Computed values

TaSSe (R3m) by rev-vdW-DF2 -> formation energy -1.00 eV per atom
Ti<sub>3</sub>WIr<sub>2</sub> (P4/mmm) by r2SCAN+rVV10 -> formation energy -0.68 eV per atom
Y<sub>3</sub>Pt<sub>2</sub>AgIn<sub>3</sub> (P-62m) by TM (remark: doubtful: it includes the strain energy of another functional's geometry) -> formation energy -0.83 eV per atom
LuBiO<sub>4</sub> (P2<sub>1</sub>/c) by r2SCAN -> formation energy -2.21 eV per atom
W<sub>3</sub>Fe<sub>4</sub>Ga (Pmmm) by r2SCAN -> formation energy 0.20 eV per atom
CaGa4O7 (C2/c) by MACE-MPA-0+D3(BJ) (machine-learned potential) -> formation energy -2.31 eV per atom
Zr<sub>3</sub>S<sub>2</sub>Se<sub>4</sub> (P3m1) by LDA (remark: doubtful: it includes the strain energy of another functional's geometry) -> formation energy -1.44 eV per atom
CrFeSi (F-43m) by HSE06 (remark: doubtful: it includes the strain energy of another functional's geometry) -> formation energy 0.56 eV per atom
RuRhNiAl<sub>3</sub> (P4mm) by PBEsol -> formation energy -0.81 eV per atom
ordered YbSb2O4Br0.5Cl0.5 (I4/mmm, tetragonal) by SevenNet-0 (machine-learned potential) -> formation energy -1.81 eV per atom
HfZr<sub>5</sub>GaBi<sub>2</sub> (Amm2) by rev-vdW-DF2 (remark: doubtful: it includes the strain energy of another functional's geometry) -> formation energy -0.41 eV per atom
Cu4C4N4Se3S (R3m) by r2SCAN -> formation energy 0.20 eV per atom
V<sub>2</sub>Cu<sub>5</sub>Ni (P-4m2) by r2SCAN -> formation energy 0.12 eV per atom
VCl<sub>2</sub>I (Cmcm) by optPBE-vdW -> formation energy -1.26 eV per atom
Ag<sub>2</sub>AuGaF<sub>6</sub> (C2/m) by PBEsol -> formation energy -1.53 eV per atom
W<sub>2</sub>Au<sub>10</sub>Zn<sub>3</sub>Pd (Amm2) by PBEsol -> formation energy 0.11 eV per atom